{"compound": "2H-tungsten diselenide", "system": "selenium-site vacancy adjacent to hydrogen at an interstitial site, 2H polytype, at the measured lattice, charge 0, Cs symmetry, local vibrational mode: the 2nd highest of 3, an asymmetric W-H-W stretch", "method": "r2SCAN", "deuterium isotopic shift Δν in the harmonic approximation (D substituted for the defect H) [cm^-1]": -339.7, "harmonic isotopic frequency ratio ω_H/ω_D (D substituted for the H atom of the defect)": 1.410}
{"compound": "HfO₂(1̄11) (monoclinic, hydroxylated, 2.3 terminal OH nm⁻² + 2.3 bridging OH nm⁻²)", "system": "O atom (bonded to S; accepting an H bond from O) of intact adsorbed SOCl2, coverage 0.76 per nm²", "method": "r2SCAN ΔSCF on r2SCAN+rVV10 geometries", "remark": "its lab check passed, but had no case like this; partly dissociated, with a bond stretched by over 18%; at best metastable, as a reacted form is lower", "binding energy E_b of the oxygen 1s level with respect to the vacuum level of the surface without adsorbates (calibrated to one measured line) [eV]": 536.75, "O 1s binding energy shift relative to the substrate peak [eV]": 1.55, "initial-state contribution to the substrate-referenced oxygen 1s binding-energy shift [eV]": 0.93, "final-state contribution to the O 1s core-level shift relative to the substrate peak [eV]": 0.62}
{"compound": "SiHCl₃* → SiHCl₂* + Cl* step on Si-terminated Mo₃Si(110) at a PF₃ precoverage of 3.7 nm⁻²", "system": "1.35 nm² cell", "method": "r2SCAN+rVV10//rev-vdW-DF2", "remark": "the same calculation in rev-vdW-DF2 missed its lab check on clean surfaces' barriers; a lower path, on which other bonds change too, may exist", "activation barrier relative to the adsorbed reactant [eV]": 0.77, "E_a of the reverse step, with the products adsorbed apart as the reference [eV]": 1.21}
{"compound": "amorphous In-Ga-Zn oxide (In:Ga:Zn = 1:3:2)", "system": "H atom (neighbours Ga at 1.77 Å (which has 4 O), In at 1.91 Å (4 O); nearest O at 2.54 and 2.71 Å) at interstitial H (charge -1; as H on metal; nearest metals Ga at 1.8 Å, In at 1.9 Å, Ga at 3.1 Å, Ga at 3.3 Å and Ga at 3.3 Å)", "method": "LAK on r2SCAN geometries", "remark": "such values missed their lab check, which had only other elements; a learned potential made the glass; usually not the lowest form at this charge; includes a lasting rearrangement of the glass", "nuclear quadrupole coupling constant C_Q of ²H [MHz]": 0.074, "quadrupolar asymmetry": 0.07}
{"compound": "amorphous In-Ga-Zn oxide (In:Ga:Zn = 4:1:1)", "system": "In atom (bonded to 6 O at 2.07 to 2.48 Å), defect-free, quenched sample 5", "method": "HSE06 on r2SCAN geometries", "remark": "such values missed their lab check, which had only other elements; a learned potential made the glass", "nuclear quadrupole interaction constant C_Q(¹¹⁵In) [MHz]": -167}
{"compound": "reaction PtCl2(CO)2* → PtCl2(CO)* + CO* on Si-terminated PtSi(011) (axes b < a < c) precovered with 3.8 N(CH3)2 per nm²", "system": "1.58 nm² cell", "method": "harmonic transition-state theory on rev-vdW-DF2", "remark": "this method missed its lab check on clean surfaces' barriers; any barrier to entering the layer is left out; DFT didn't follow the whole path; may be too fast, as any rise to the separated fragments isn't counted", "common logarithm of the reaction probability per surface collision from the gas phase at 300 °C, layer blocking not included": -0.5}
{"compound": "SiO2 on Si0.75Ge0.25(001) strained to Si", "system": "Si dangling bond (backed by two Si and one Ge, a centre of the Pb family) near the interface, 0.9 Å into the Si0.75Ge0.25 from interface 1, total charge 0, reaction: Si-H + H2S → Si-SH + H2", "method": "RPBE + transition-state theory with a kT/h prefactor", "remark": "one path at one site in one model; the products have a lower arrangement; not checked against measurements", "base-10 logarithm of the reverse rate constant (s⁻¹) including zero-point energy at 125 °C": 1.0, "base-10 logarithm of the reverse rate constant (s⁻¹) including zero-point energy at 400 °C": 6.1}
{"compound": "monoclinic ZrO2", "space_group": "P21/c", "system": "C on O's site, on the O site with 4 Zr neighbours at a mean 2.21 Å, net spin 1 μB at charge +1 and 0 μB at charge 0, in a metastable form at charge +1", "method": "HSE06", "remark": "one charge is never the lowest (negative U)", "total mass-weighted distortion ΔQ (+1/0) [amu^½ Å]": 2.77, "maximum displacement of any atom between the q = +1 and q = 0 geometries [Å]": 0.34}
{"compound": "gaseous SnMe3(NCO)", "system": "name: (isocyanato)trimethyltin", "method": "CCSD(T)//ωB97X-D3(BJ)", "remark": "not checked against measurements", "ionisation energy (vertical) [eV]": 9.91, "AIE [eV]": 9.25, "AEA [eV]": 0.16, "vertical detachment energy of the anion [eV]": 2.04}
{"compound": "amorphous SiO2 with 4.1 F per nm²", "system": "etch step (*O)SiF3 + CHF3(g) → *OCHF2 + SiF4(g) (CHF3 breaking the last Si-O back bond; once the site has reacted with 2 HF), at the Si that starts bonded to F at 1.56, F at 1.57, F at 1.57 and O at 1.60 Å, whose 1.60 Å bond breaks, 1.45 nm² cell", "method": "HSE06-D3(BJ)//r2SCAN+rVV10 with a ωB97M-V cluster correction", "remark": "not checked against measurements; a better way to the gas may need less; one patch of a glass that a learned potential made; one site of one small amorphous model; the surface is metastable, as it has a lower form", "desorption energy E_des of the volatile product [eV]": 0.27}
{"compound": "amorphous In-Ga-O with In:Ga = 1:2", "system": "O atom (bonded to 1 In and 2 Ga; to 2 In and 1 Ga without the defect; 3.18 Å from the defect) at an O vacancy with one H 4.3 Å away (charge +1; as H on metal; the missing O was bonded to 1 In and 2 Ga; the metals nearest to the vacant site are Ga at 1.9 Å, In at 2.0 Å, Ga at 2.3 Å, In at 2.9 Å and Ga at 3.5 Å)", "method": "r2SCAN", "remark": "such values missed their lab check; a learned potential made the glass", "¹⁷O quadrupole coupling constant (C_Q) [MHz]": -4.68, "quadrupolar asymmetry": 0.80}
{"compound": "niobium phosphide", "space_group": "I4₁md, No. 109", "system": "freestanding (112) thin film (t = 1.09 nm), 10 atomic layers, unlike faces with the top one Nb-terminated, with 3.4 N atoms/nm² adsorbed in an ordered layer on the top face", "method": "r2SCAN", "remark": "not checked against measurements; magnetic here, unlike the bulk, perhaps spuriously", "surface binding energy per adsorbed N atom with respect to ½ N₂ (negative if favourable, not ZPE-corrected) [eV]": -0.94}
{"compound": "hexafluorobutadiene adsorbed on Si(111), with one Cl on each top Si atom", "system": "coverage 0.87 per nm², intact", "method": "r2SCAN+rVV10", "surface deformation energy [eV]": 0.00, "adsorbate strain energy (distortion/interaction analysis) [eV]": 0.01, "interaction energy of adsorbate and substrate frozen in their adsorbed geometries [eV]": -0.35, "nonlocal vdW term of the adsorption energy [eV]": -0.25}
{"compound": "gas-phase dissociative electron attachment e⁻ + AlMe2(dmae) → AlMe2 + dmae⁻", "system": "dmae: 2-dimethylaminoethoxo", "method": "CCSD(T)//ωB97X-D3(BJ)", "remark": "not checked against measurements", "reaction threshold energy from thermochemistry at 0 K [eV]": 4.20}
{"compound": "ferroelectric LiTaO3", "space_group": "R3c", "system": "interstitial Fe, with the pure elements as reservoirs", "method": "HSE06", "remark": "a lower state may be missing; the guest may have taken a host atom's site; a hybrid suits this metal reservoir poorly; not checked against measurements", "formation energy ΔE_f with the Fermi level at the center of the bandgap [eV]": -1.51, "most stable charge state with the Fermi level at midgap [e]": 3, "E_form at the VBM (q = +5) [eV]": -11.25, "E_form at the VBM (q = +3) [eV]": -9.65, "E_form at the VBM (q = +2) [eV]": -6.58, "E_form at the VBM (q = +1) [eV]": -1.61}
{"compound": "cubic gallium arsenide", "system": "selenium dopant on an arsenic site adjacent to hydrogen at an interstitial site, charge +1, spin 1/2, about C3v symmetry, nucleus: H with 1 Ga at 1.69 Å and 1 Se at 1.76 Å, part of the defect, 1.76 Å from the atom with the most spin", "method": "PBEsol on HSE06 geometries", "remark": "this charge is never the stable one", "isotropic hyperfine constant a of the ¹H nucleus [MHz]": 194, "electron–nuclear dipolar coupling A_dip of ¹H (A∥ = A_iso + 2A_dip) [MHz]": 12.7, "atomic spin population (Voronoi partitioning) [electrons]": 0.202}
{"compound": "the reaction Rh(cod)(Cp)* → Rh(cyclo[CH2CH2CHCHCH2CHCHCH])(Cp)* + H* on Rh(111) precovered with 7.6 CO per nm²", "system": "1.57 nm² cell, cod: 1,5-cyclooctadiene", "method": "harmonic transition-state theory on optB88-vdW//rev-vdW-DF2", "remark": "the same calculation in rev-vdW-DF2 missed its lab check on clean surfaces' barriers; the barrier may be too high, as the path starts above the reactants' lowest state; any barrier to entering the layer is left out; may be too fast, as any rise to the separated fragments isn't counted", "common logarithm of the reaction probability per surface collision from the gas phase at 300 °C, layer blocking not included": 0.0}
{"compound": "near-interface Ga dangling bond (three N neighbours) with an extra F, Si₃N₄ on polar-face GaN", "system": "0.6 Å into the GaN from interface 1, the Ga face, (0001), of GaN against Si3N4", "method": "r2SCAN", "remark": "one site in one model; shallow levels aren't counted; a lower structure may be missing; the passivant also bonds to other atoms; the carrier is trapped on other atoms nearby", "stable defect charge at E_F − E_V = 0, with E_V that of GaN [e]": 1, "stable charge state for the Fermi level at the GaN conduction band minimum [e]": 0.00}
{"compound": "amorphous In-Ga-Zn-O (In:Ga:Zn = 2:3:1)", "system": "O atom (bonded to 3 In; 3.19 Å from the defect) at an O vacancy holding one H (charge +1; as H on metal; the missing O was bonded to 2 In and 2 Ga; nearest metals Ga at 1.9 Å, Ga at 2.4 Å, In at 2.4 Å, In at 2.8 Å and In at 3.4 Å)", "method": "LAK on r2SCAN geometries", "remark": "such values missed their lab check; a learned potential made the glass", "¹⁷O quadrupole coupling constant (C_Q) [MHz]": 5.86}
{"compound": "rhombohedral perovskite lanthanum aluminate", "system": "beryllium dopant on a lanthanum site", "method": "DD-RSH-CAM", "remark": "this method missed its lab check", "lowest stable charge state [e]": -1}
{"compound": "GaN (P63mc) with Cl on 6.25% of the N sites (2.7×10²¹ cm⁻³)", "system": "periodic array of neutral dopants, at the undoped r2SCAN lattice, no spin-orbit coupling", "method": "HSE06 on r2SCAN geometries", "remark": "not checked against measurements; the structure may be peculiar to so small a cell", "theoretical average position of the impurity-derived gap band with respect to the valence band top [eV]": 2.72, "theoretical lower edge of the impurity band (IB) in the bandgap relative to E_V [eV]": 1.88, "theoretical high-energy edge of the impurity band in the forbidden gap, measured from the top of the valence band [eV]": 3.07, "fractional occupancy f of the in-gap impurity band [%]": 100, "Cl contribution to the impurity band in the band gap [%]": 1, "proportion of the impurity-induced gap states on the chlorine atom's nearest neighbours [%]": 45}
{"compound": "amorphous In-Ga-Zn oxide (In:Ga:Zn = 10:1:1)", "system": "In atom (bonded to 6 O; 3.02 Å from the defect) at an O vacancy holding two H (charge +2; as one H on metal and a hydroxyl; the missing O was bonded to 3 In and 1 Ga; nearest metals Ga at 1.8 Å, In at 2.2 Å, In at 2.5 Å, In at 2.8 Å and In at 3.6 Å)", "method": "r2SCAN", "remark": "not checked against measurements; a learned potential made the glass; includes a lasting rearrangement of the glass; without the cell's charged background, about 0.2 eV higher per unit of positive charge; with the core hole its sign may differ", "ΔE_B(In 1s, initial state) with respect to the pristine-film In average [eV]": -0.12, "In 1s binding energy shift without final-state effects, relative to the same atom in the absence of the defect [eV]": 0.30}
{"compound": "Si₃₀C₁₀O₅₅H₃₀ model of organosilicate glass (SiCOH) with a methyl-to-silicon ratio of 1:3", "system": "reaction Si-O + HBr → Si-Br + H-O of one molecule with one Si-O bond, lowest found in a search over such bonds", "method": "r2SCAN on r2SCAN+rVV10 geometries", "remark": "barely checked against measurements; the glass is a bond-switching model; probably about 0.2 eV too low, to judge by coupled cluster on molecules; the attacked bond doesn't fully break", "saddle-point energy (isolated molecule + pristine glass taken as zero) [eV]": 0.93}
{"compound": "reaction 2 RuAl(s) + Al(CH3CH(CH2)CH3)3(g) → Ru2Al3(s) + 21/4 C(s) + 27/4 CH4(g)", "method": "RPBE//rev-vdW-DF2", "remark": "this method missed its lab check, putting depositions too far uphill", "reaction energy (electronic) [eV]": -3.77, "free energy of reaction, ΔG_r, at 200 °C and a partial pressure of 1 bar for each gas [eV]": -7.59, "free energy of reaction, ΔG_r, at 300 °C and a partial pressure of 1 bar for each gas [eV]": -8.30, "free energy of reaction, ΔG_r, at 400 °C and a partial pressure of 1 bar for each gas [eV]": -8.98}